DFT results

| compound | space group | case | functional | remark | result |
|---|---|---|---|---|---|
| In6AlN7 | R3m | Ge at the N position (site 5 of 7), 14.3% Ge doping | SCAN+rVV10 | doubtful | total magnetic moment per cell 0.156 μB; maximum atom-resolved spin moment 0.050 μB |
| chalcopyrite AgAlSe2 | - | Sb at the Se position, 1 out of 16 | PBEsol | - | total magnetic moment per cell 1 μB; maximum atom-resolved spin moment 0.224 μB |
| RbBrCl2 | R-3m | Te at the Br position, 1 out of 12 | PBEsol | - | total magnetic moment per cell 1 μB; maximum atom-resolved spin moment 0.388 μB |
| Ga5Al2PAs6 | I-4m2 | neutral P interstitial, 28-atom cell | r2SCAN | doubtful: the moment doesn't fit the electron count, so bands are partly filled on this k-mesh | total magnetic moment per cell 0.622 μB; maximum atom-resolved spin moment 0.109 μB |
| YCu2BiO2Se2 | P4mm | Ti at the Y position, 1 out of 4 | r²SCAN+D3(BJ) | - | total magnetic moment per cell 1 μB; maximum atom-resolved spin moment 0.691 μB |
| NaNiAsO4 | P-1 | neutral O-site vacancy (3-fold site), 42-atom simulation cell | r²SCAN+rVV10 | - | total magnetic moment per cell 12 μB; maximum atom-resolved spin moment 1.683 μB |
| In2Al4As5Sb | P3m1 | Sn at the Al position (site 2 of 4), 1 out of 16 | HSE06 | doubtful | total magnetic moment per cell 0.000 μB; maximum atom-resolved spin moment 0.000 μB |
| Mg3Cd2ZnS6 | P3m1 | neutral H interstitial, 48-atom cell | DD-r²SCANH | doubtful | total magnetic moment per cell 0.500 μB; maximum atom-resolved spin moment 0.105 μB |
| AuOCl | R-3 | P at the O position, 1 out of 12 | optB88-vdW | - | total magnetic moment per cell 0.999 μB; maximum atom-resolved spin moment 0.218 μB |
| LiLuTe2 | P-3m1 | neutral Te-site vacancy, 36-atom simulation cell | r2SCAN | doubtful: the moment doesn't fit the electron count, so bands are partly filled on this k-mesh | total magnetic moment per cell 0.786 μB; maximum atom-resolved spin moment 0.062 μB |
| M-type LuTaO4 | C2/c | Mn substituting for Lu, 1 in 4 | MS-B86bl | - | total magnetic moment per cell 4 μB; maximum atom-resolved spin moment 3.691 μB |
| In2Al4P5As | P3m1 | Sn at the In position (site 1 of 2), 12.5% Sn doping | r2SCAN | doubtful: the moment doesn't fit the electron count, so bands are partly filled on this k-mesh | total magnetic moment per cell 0.556 μB; maximum atom-resolved spin moment 0.076 μB |
| Hg3STe2 | I-4m2 | As at the S position, 1 out of 5 | BLYP | doubtful | total magnetic moment per cell 0.489 μB; maximum atom-resolved spin moment 0.138 μB |
| MgZn3Sn2O8 | Imm2 | neutral Zn-site vacancy (6-fold site), 28-atom simulation cell | r²SCAN+D3(BJ) | doubtful | total magnetic moment per cell 2 μB |
| CaV2O5 | P21/m | Na at the Ca position, 1 out of 4 | SCAN+rVV10 | doubtful | total magnetic moment per cell 0.030 μB; maximum atom-resolved spin moment 0.981 μB |
| Ruddlesden-Popper Sr2TiO4 | I4/mmm | Ru at the Ti position, 1 out of 5 | LDA | - | total magnetic moment per cell 2 μB; maximum atom-resolved spin moment 1.298 μB |